formula & space group & system & functional & remark & result \\
\hline
free-standing (001) slab of monoclinic (P21/c) ZrO$_2$ with 6 cation layers & - & dopants in the second cation layer: 1 Be for Zr and 1 O vacancy in a bare 2×1 cell of 54 Å² & PBEsol on r2SCAN+rVV10 geometries & not checked against measurements & solution energy (taking up wurtzite BeO and giving off monoclinic ZrO2) 1.685 eV per Be; change on doping in the vacuum-level step (face near the dopants minus far face) -0.05 eV \\
clean W(110) surface & - & C atom (in CH3; bonded to 3 H, and to 3 W of the surface) of the adsorbed product of the step NMe2* → NMe* + CH3* (earlier: NMe2 is adsorbed alone), coverage = 0.88/nm2 & r2SCAN ΔSCF on r2SCAN+rVV10 geometries & its lab check passed, but had no case like this; the product may have lower forms & core-level C 1s binding energy (from the Fermi level, calibrated to one measured line) 284.48 eV \\
decomposition of *CHC to *CH and *C on N-modified Ir(111) (N adatom coverage 5.8 nm⁻²) & - & surface cell area 1.03 nm² & harmonic transition-state theory on rev-vdW-DF2 & this method missed its lab check on clean surfaces' barriers & log10 of the backward rate constant in s⁻¹ (300 °C, per site at unit coverages) 2.2 \\
monoclinic gallium sesquioxide & - & Pb substituting for Ga, at the Ga site with 6 O neighbors (average distance 2.00 Å), spin moment 0 μB in the +1 charge state and 1 μB in the 0 charge state & HSE06 & one charge is never the lowest (negative U); from an extrapolated curve; such values missed their lab check & relaxation energy (charge 0, from the geometry of charge +1) 1.07 eV; Huang Rhys factor (charge 0, from the geometry of charge +1) 26 \\
the gas-phase ligand exchange SnCl2 + SiH2Cl2 → SnHCl + SiHCl3 & - & - & CCSD(T)//ωB97X-D3(BJ) & not checked against measurements; its basis overbinds saddles with such heavy atoms, so the barrier is probably too low & activation enthalpy at 298 K (from separated reactants, singlet path) 64.2 kJ/mol \\
amorphous In-Zn oxide (In:Zn = 1:1) & - & O atom (bonded to 1 In and 3 Zn; 3.02 Å from the defect) at an O vacancy (charge 0; the missing O was bonded to 1 In and 2 Zn; nearest metals Zn at 1.4 Å, Zn at 1.7 Å, In at 1.9 Å, Zn at 3.4 Å and Zn at 3.5 Å) & HSE06 on r2SCAN geometries & such values missed their lab check; a learned potential made the glass & quadrupole coupling C_Q of ¹⁷O -2.23 MHz \\
polar orthorhombic (Pca21) Hf0.5Zr0.5O2 with S on 1.56% of the anion sites & - & stress-free, one quasi-random Hf16Zr16O63S cell, uniform polarization reversal with the polar and spacer layers swapping roles & PBEsol & not checked against measurements & energy of the reversed state relative to the start, with the dopants left in place 22.2 meV per formula unit; spontaneous polarization (half the charge switched along c) 53.8 μC/cm² \\
bilayer of a-Al$_2$O$_3$ on top of a-InGaZnO$_4$ & - & Zn atom (bonded to 4 O at 1.94 to 2.05 Å; 2.9 Å from the defect's centre; 0.3 Å into the amorphous InGaZnO4 from the interface) at C on O's site with added H (charge +7; 2.8 Å into the amorphous InGaZnO4 from the interface) in a stack & HSE06 ΔSCF & atoms' shifts narrowly missed their lab check; one small model of the interface; includes a wider rearrangement of the stack; an unsure alignment; atoms move off their sites & core-level Zn 2p binding-energy shift (relative to the same atom without the defect) 2.46 eV \\
bare hexagonal La2O3(0001) & - & etch step Br2(g) → Br and Br, at the surface (Br2 breaking its Br-Br bond), 1.20 nm² cell & RPBE//r2SCAN+rVV10 & not checked against measurements; a lower path may exist; no saddle was found & activation barrier (from the adsorbed state) 0.22 eV \\
bixbyite In2O3 & Ia-3 & interstitial F, charge 0, C1 symmetry, local vibrational mode: the 2nd highest of 2, in a phonon gap & HSE06 at r2SCAN's lattice & its lab check passed, but had no case like this & harmonic wavenumber 269 cm-1 \\
molybdenum monophosphide & P$\bar{6}$m2, hexagonal & bound Cl–vacancy pair, with the vacancy on the P site,, Cl coordinated by 6 Mo and 2 P & r2SCAN+rVV10 on rescaled r2SCAN geometries & not checked against measurements & binding energy of interstitial Cl to the vacancy (positive if they attract, without zero-point energy) 6.70 eV; binding energy of interstitial Cl to the vacancy (positive if they attract, with zero-point energy from r2SCAN) 6.73 eV \\
the aqueous cleavage of the Si-N bond of Si(NHSiH3)2F-NHSiH3 (a cluster model of silicon nitride) by HF with H3PO4 & - & 3 further explicit waters, etchant at 1 mol/L, its parts already together, associative path & ωB97M-V/SMD//B3LYP-D4 & this method missed its lab check; in ωB97M-V/SMD it lies below a neighboring minimum, so is no barrier from that side & Gibbs energy of the fourth transition state relative to the separated reactants (2 H transfers, 25 °C) -14.9 kJ/mol \\
anatase TiO$_2$(001) hydroxylated to 4.7 terminal OH groups/nm² & - & Ti atom (in C4H11O3Ti; bonded to 3 O, and to 2 O of the surface) of the adsorbed product of the step O-Ti(OEt)3* + H2O → O-Ti(OH)(OEt)2* + EtOH (earlier: Ti(OEt)4 monomer binds at O-H and loses OEt as EtOH), coverage = 0.78/nm2 & PBEsol ΔSCF on r2SCAN+rVV10 geometries & its lab check passed, but had no case like this; the real surface's full reconstruction is left out; its calibration, in a metal, may not carry over; the product may have lower forms; less sure for a transition metal in a compound & core-level Ti 2p3/2 binding energy (from the vacuum level of the adsorbate-free surface, calibrated to one measured line) 462.44 eV \\
reaction NiCp(NO)* → Ni(Cp)* + NO* on Ni/Si-terminated NiSi(111) precovered with 2.6 N(CH3)2 per nm² & - & surface cell area 1.16 nm² & r2SCAN+rVV10//rev-vdW-DF2 & the same calculation in rev-vdW-DF2 missed its lab check on clean surfaces' barriers; the layer rearranges into a higher form than its reference, and a lower one may exist; an adsorbed state may be short-lived & activation barrier from the adsorbed reactant 0.76 eV \\
*CH$_3$OH → *CH$_3$O + *H on CO*-precovered Ru(0001), 5.9 CO* nm⁻² & - & surface cell area 1.02 nm² & harmonic transition-state theory on r2SCAN+rVV10//rev-vdW-DF2 & the same calculation in rev-vdW-DF2 missed its lab check on clean surfaces' barriers; any barrier to entering the layer is left out & log10 of the reaction probability per collision from the gas (300 °C, if the layer doesn't block it) -1.1 \\
SiH* on Si-terminated Mo$_3$Si(110) precovered with 14.8 Si*/nm² & - & surface cell area 1.35 nm² & rev-vdW-DF2 & an adsorbed state may be short-lived; the layer has a lower arrangement that the search missed & shortest bond from adsorbate Si to surface Si 2.39 Å; Si-H bond length within the adsorbate 1.51 Å \\
amorphous In-Ga-Zn oxide (In:Ga:Zn = 5:1:3) & - & hydroxyl's O at interstitial H (charge -1; with two electrons trapped on metals) & r²SCAN & such values missed their lab check; a learned potential made the glass; most sites may ionize in a larger cell; some sites aren't minima in HSE06; most sites include a lasting rearrangement of the glass; most sites are probably less stable than at charge +1 & size of the quadrupole coupling C_Q of ¹⁷O (mean over 26 sites) 4.77 MHz; size of the quadrupole coupling C_Q of ¹⁷O (lowest of 26 sites) 1.80 MHz; size of the quadrupole coupling C_Q of ¹⁷O (highest of 26 sites) 7.12 MHz; scatter (1σ) of the size of the quadrupole coupling C_Q of ¹⁷O (over 26 sites) 1.20 MHz; size of the quadrupole coupling C_Q of ¹⁷O (mean over the 10 sites where it's bonded to 2 In and 1 Zn) 4.53 MHz; size of the quadrupole coupling C_Q of ¹⁷O (mean over the 4 sites where it's bonded to 3 In) 4.58 MHz \\
antiparallel bilayer with CdCl$_2$ over HfSe$_2$ in the intermediate stacking half-way from AbC AcB to AbC BaC & - & stacking listed bottom to top, anions in uppercase, layers strained to a common in-plane lattice constant & optB86b-vdW & not checked against measurements & electrostatic potential step (vacuum above minus below) 52.6 mV \\
RuCl2(CO)3 on C2H5-covered, Al-terminated RuAl(100) (C2H5 coverage 3.7 nm⁻²) & - & periodic surface cell of 1.07 square nanometres & rev-vdW-DF2 & this method missed its lab check on clean surfaces; the layer rearranges into a higher form than its reference, and a lower one may exist; an adsorbed state may be short-lived; it may split as it lands; it binds differently on the clean surface & change in adsorption energy from the clean surface (positive if weaker) 0.96 eV \\
4H-carborundum & - & defect pair of a C vacancy and Mg substituting for Si, 4H polytype, charge -2, on the C site with 4 Si at 1.88 to 1.90 Å and the Si site with 4 C at 1.88 to 1.89 Å, atom: Mg with 3 C at 2.10 to 2.16 Å, part of the defect & r2SCAN ΔSCF & such values missed their lab check, which had only other elements; the frozen core may make Mg's shifts 10 to 20% too large & core-level Mg 2p binding-energy shift (relative to Mg on Si's site at charge -2) 0.89 eV; initial-state part of the Mg 2p shift (relative to Mg on Si's site at charge -2) 0.96 eV; final-state (screening) part of the Mg 2p shift (relative to Mg on Si's site at charge -2) -0.07 eV \\
fourth transition structure for aqueous-phase cleavage of Si-N in SiF$_3$-N(SiH$_3$)$_2$ by HF$_2$⁻ ion, as a cluster model of silicon nitride & - & 6 further explicit waters, etchant at 1 mol/L, associative path; at this point: Si-N breaks & ωB97M-V/SMD//B3LYP-D4 & - & Si-N Wiberg bond order (bond to the leaving group) 0.03; intrinsic atomic orbital charge on the central Si 2.08 e; intrinsic atomic orbital charge on the leaving N -1.18 e \\
product complex (PC) for the abstraction WOF$_4$(g) + SiCl$_3$(g) → WOF$_3$(g) + SiCl$_3$F(g) & - & doublet spin state & ωB97X-D3(BJ) & - & entropy at 298 K and 1 bar relative to the separated reactants -142.7 J/(mol K); total Hirshfeld charge on the first reactant's atoms -0.31 e; net spin population on the first reactant's atoms 1.00 \\
H/Ge(111) (1 ML, on-top sites) & - & ordered monolayer of the alkyne C20H38 (Ge-H* + R-C≡CH → Ge-CH=CHR*, R = octadecyl), 3.61 × 10¹⁴ molecules/cm², 1 per cell & BEEF-vdW on rev-vdW-DF2 geometries & this kind of calculation missed its lab check; such changes were mostly too negative & change in work function on coating (the step in the vacuum level, with no band bending) -0.87 eV \\
MFM capacitor at V = 0 (film: Pca21 HfO$_2$ (111), both electrodes: Ru (0001)) & - & 10 cation planes thick, hcp Ru strained to fit the film, abrupt single-domain model, polarization counted from cubic fluorite, planes counted from the interface that the polarization points away from & r2SCAN+rVV10 & not checked against measurements & mean cation Bader charge in cation plane 7 2.66 e; mean cation Bader charge in cation plane 8 2.66 e; mean cation Bader charge in cation plane 9 2.66 e; mean cation Bader charge in cation plane 10 2.52 e \\